First-principles data

Calculations on calcium fluoride bromide (F-43m) with PBEsol yield a maximum zone-centre vibrational frequency of the computational cell of 240.0 cm⁻¹.
With EAM (force field), we obtain for AlPt (Pmma) (at the lattice parameters of CoPt) a maximum zone-centre vibrational frequency of the computational cell of 380.9 cm⁻¹.
With r²SCAN+D3(BJ), we obtain for barium metaantimonate (C2/m) a maximum zone-centre vibrational frequency of the computational cell of 784.3 cm⁻¹.
Calculations on SnPtS2Se2 (P2/m) with rVV10 yield a maximum zone-centre vibrational frequency of the computational cell of 282.8 cm⁻¹.
With PBEsol, we obtain for Zn3CdSeS2Te (Cm) a maximum zone-centre vibrational frequency of the computational cell of 301.4 cm⁻¹, a mixing energy relative to Zn4SeS2Te and Cd4SeS2Te in the Cm structure of -14.37 meV/atom and a reciprocal of the direction-averaged inverse hole effective mass of 0.260 mₑ.
Calculations on La2Ru4SiGe3N2 (Amm2) with PET-OMat-S (machine-learned potential) yield a maximum zone-centre vibrational frequency of the computational cell of 848.8 cm⁻¹.
Calculations on strontium metaplumbate (I4/mcm) with PBEsol yield a maximum zone-centre vibrational frequency of the computational cell of 623.8 cm⁻¹.
With PBEsol, we obtain for CsZnAs (Cmcm) a maximum zone-centre vibrational frequency of the computational cell of 232.7 cm⁻¹.
With r2SCAN, we obtain for CuAu-ordered Al0.5Ga0.5N a maximum zone-centre vibrational frequency of the computational cell of 721.3 cm⁻¹ and a mixing energy relative to AlN and GaN in the F-43m structure of 0.868 meV/atom.
With HISS, we obtain for ordered Si0.5Ge0.5O2 (Cm) a maximum zone-centre vibrational frequency of the computational cell of 1151 cm⁻¹ and a mixing energy relative to SiO2 and GeO2 in the I-4 structure of 7.784 meV/atom.
Calculations on CuAgCoBr4 (I-4) with r2SCAN yield a maximum zone-centre vibrational frequency of the computational cell of 233.5 cm⁻¹, a largest on-site spin moment of 2.500 Bohr magnetons and a mixing energy relative to Cu2CoBr4 and Ag2CoBr4 in the I-42m structure of -0.424 meV/atom.
Calculations on RbNaBr2 (P4/nmm) with r2SCAN yield a maximum zone-centre vibrational frequency of the computational cell of 211.7 cm⁻¹.
With PET-MAD-S 1.6 (machine-learned potential), we obtain for BaSrBi2B2S8 (Cm) a maximum zone-centre vibrational frequency of the computational cell of 908.9 cm⁻¹.
With PET-OMat-S (machine-learned potential), we obtain for VAu5 (Amm2) a maximum zone-centre vibrational frequency of the computational cell of 182.3 cm⁻¹.
Calculations on K2Na2SiCN4 (Cm) with PET-OMat-S (machine-learned potential) yield a maximum zone-centre vibrational frequency of the computational cell of 1947 cm⁻¹.
Calculations on MgK2ZnH6 (Fm-3m) with LDA yield a maximum zone-centre vibrational frequency of the computational cell of 1400 cm⁻¹.
With HSE06, we obtain for orthorhombic ZnSnN2 (Pna21) a maximum zone-centre vibrational frequency of the computational cell of 690.4 cm⁻¹.
With r2SCAN, we obtain for Li2ZnBrCl3 (Cm) a maximum zone-centre vibrational frequency of the computational cell of 367.4 cm⁻¹ and a mixing energy relative to Li2ZnBr4 and Li2ZnCl4 in the P-42m structure of 1.598 meV/atom.
Calculations on CaMgFe4O6 (C2/m) with MACE-MPA-0 (machine-learned potential) yield a maximum zone-centre vibrational frequency of the computational cell of 481.6 cm⁻¹.
With r²SCAN+D3(BJ), we obtain for KNaZn2P2 (P4mm) a maximum zone-centre vibrational frequency of the computational cell of 298.7 cm⁻¹.
With r²SCAN+D3(BJ), we obtain for Au3As (Pm-3m) a maximum zone-centre vibrational frequency of the computational cell of 237.3 cm⁻¹.
Calculations on CuGaC4PN3 (R3m) with r²SCAN+D3(BJ)-ATM yield a maximum zone-centre vibrational frequency of the computational cell of 2290 cm⁻¹.
Calculations on ordered Fe2As0.5P0.5 (Imma) with SevenNet-l3i5 (machine-learned potential) (remark: not the ground state) yield a maximum zone-centre vibrational frequency of the computational cell of 413.2 cm⁻¹.
With AM05, we obtain for ordered Zn0.5Hg0.5Se (Cmmm) a maximum zone-centre vibrational frequency of the computational cell of 213.1 cm⁻¹.